Compound	Space group	Theory	Calculated band gap [eV]
Cs$_{3}$PtF	No. 167	r2SCAN	1.8